DFT results

PtIrTiMg (I-4m2, #119), Co incorporated on the Pt sublattice (Co<sub>Pt</sub>), 1-in-8 replacement by HSE => energy of substitution 2.05 eV
Ru<sub>5</sub>W(10-10) (P-62m, #189), film thickness 8.2 Å by HSE12s => WF 4.33 eV
ordered Cs<sub>0.5</sub>Li<sub>0.5</sub>Br (Immm, #71) by PBEsol+D3 => V/N 32.9 Å3/atom
SnCu<sub>2</sub>Te<sub>3</sub>(010) (Imm2, #44), film thickness 19.3 Å by WC => surface energy γ 0.40 J m-2